Task: estimate the PET-OMat-S (machine-learned potential) result for HfTeH₂ (space group I4mm, No. 107) (remark: without LO-TO splitting).
Answer: highest-frequency Γ mode without LO–TO splitting 1467 cm⁻¹

Task: estimate the DFT (r2SCAN) result for CsY₂TlSe₄ (space group P-6m2, No. 187) (remark: without LO-TO splitting).
Answer: highest-frequency Γ mode without LO–TO splitting 229 cm⁻¹

Task: estimate the DFT (r2SCAN) result for Ti2CuSn (space group P4/mmm).
Answer: lattice parameter a 3.972 Å, c 4.165 Å, density 7.026 g/cm³ and average nearest-neighbor distance ⟨dNN⟩ 2.808 Å

Q: What does DFT-PBEsol give for LaYO₃ (space group P-6m2, No. 187)?
A: The lowest optical phonon frequency at Γ (imaginary shown as negative) is 97.96 cm⁻¹, the direction-averaged lattice contribution to the thermal conductivity at 300 K is 11.42 W/m·K, the lattice thermal conductivity perpendicular to the c axis at 300 K is 9.500 W/m·K, the κL along the c axis at 300 K is 15.27 W/m·K and the isotopically pure lattice thermal conductivity κ_pure at 300 K, averaged over x, y and z is 11.43 W/m·K.

Task: estimate the hybrid DFT (HSE06) result for Ca₂MgPd₂ (space group Immm, No. 71) (+2.4% biaxial strain in the (001) plane).
Answer: lowest optical phonon frequency at Γ (imaginary shown as negative) 92.71 cm⁻¹

Q: What does DFT (r2SCAN) give for In₂Ga₂AsP₃ (space group R3m, No. 160)?
A: The cell volume per atom is 24 A^3/atom.

Task: estimate the DFT-PBEsol result for Cr₃Ga (space group Fm-3m, No. 225) (remark: without LO-TO splitting).
Answer: highest-frequency Γ mode without LO–TO splitting 281 cm⁻¹

Q: What does r2SCAN+rVV10 give for HfTi₃Ga₂N₂ (space group P3m1, No. 156) (on the lattice of HfV3Ga2N2)?
A: The mean density of states in a window of roughly ±0.2 eV centred on EF is 0.324 states/eV per atom.

Q: What does PET-OMat-S (machine-learned potential) give for Hf₂SnN (space group R3m, No. 160)?
A: The elastic stiffness constant C44 is 87.21 GPa, the Poisson's ratio (Hill) is 0.282, the polycrystalline longitudinal elastic wave velocity vl is 4.586 km/s, the speed of sound (shear waves, polycrystal) is 2.526 km/s and the Debye temperature from elastic constants is 327.3 K.

Q: What does MACE-MPA-0 (machine-learned potential) give for ZrCr₂Mn (space group F-43m, No. 216) (remark: without LO-TO splitting)?
A: The highest-frequency Γ mode without LO–TO splitting is 209 cm⁻¹.

Task: estimate the DFT-PBEsol result for Mg2Zn3Se5 (space group R3m).
Answer: low-frequency dielectric constant 9

Q: What does DFT (LDA) give for V₃Al (space group P4/mmm, No. 123)?
A: The mean density of states in a window of roughly ±0.2 eV centred on EF is 0.763 states/eV per atom and the mean carrier speed at the Fermi energy is 2.707 10⁵ m/s.

Task: estimate the PET-OMat-S (machine-learned potential) result for MgLaZn₂Ga (space group I-4m2, No. 119).
Answer: arithmetic mean of the Voigt and Reuss shear moduli 25.84 GPa, VRH Young's modulus 67.50 GPa, elastic stiffness constant C11 77.77 GPa, elastic stiffness constant C12 45.67 GPa, elastic stiffness constant C13 49.64 GPa and elastic stiffness constant C33 76.01 GPa

Q: What does DFT (r2SCAN) give for MgHg₂Zn₂Se₅ (space group I-4m2, No. 119)?
A: The lowest optical phonon frequency at Γ (imaginary shown as negative) is 20.84 cm⁻¹.

Q: What does DFT (r2SCAN) give for PbGe₂Te₃ (space group Cm, No. 8) (remark: without LO-TO splitting)?
A: The highest-frequency Γ mode without LO–TO splitting is 156 cm⁻¹.

Q: What does hybrid DFT (HSE06) give for spinel CdIn2O4 (space group Fd-3m) (-1% uniaxial strain along [001])?
A: The lowest optical phonon frequency at Γ (imaginary shown as negative) is 88.12 cm⁻¹.

Q: What does hybrid DFT (HSE06) give for β-Ga₂Se₃ (space group Cc, No. 9) (+3% biaxial strain in the (010) plane)?
A: The calculated VBM–CBM gap is 2.0 eV.
When unstrained Ga2Se3 (β, Cc) is measured, the band gap is 2.04 eV (77 K, indirect, electroabsorption).

Task: estimate the DFT-PBEsol result for TbAgTe2 (space group P-421m) (at 1 GPa).
Answer: largest local magnetic moment (spin contribution) 5.803 μ_B

Task: estimate the SOGGA result for Ga₂Al₃P₂Sb₃ (space group R3m, No. 160) (remark: without LO-TO splitting).
Answer: highest-frequency Γ mode without LO–TO splitting 374 cm⁻¹

Task: estimate the DFT-PBEsol result for Cd2Si2P3Bi (space group C2).
Answer: hole effective mass (harmonic mean over directions) 0.142 m₀, arithmetic mean of the Voigt and Reuss shear moduli 30.63 GPa, VRH Young's modulus 79.83 GPa, Poisson's ratio (Hill) 0.303 and polycrystalline longitudinal elastic wave velocity vl 4.574 km/s

Task: estimate the SevenNet-0 (machine-learned potential) result for LiLa2AuO2Te2 (space group P-4m2).
Answer: lowest optical phonon frequency at Γ (imaginary shown as negative) 28.90 cm⁻¹

Task: estimate the hybrid DFT (HSE06) result for Rb₄BeP₂ (space group R-3m, No. 166).
Answer: calculated minimum direct band gap 1.699 eV

Q: What does HSE12s give for SrCd₂Bi₂ (space group P-3m1, No. 164) (remark: without LO-TO splitting)?
A: The highest-frequency Γ mode without LO–TO splitting is 122 cm⁻¹.

Task: estimate the DFT (r2SCAN) result for Rb₃GaH₆ (space group Fm-3m, No. 225).
Answer: low-frequency dielectric constant 11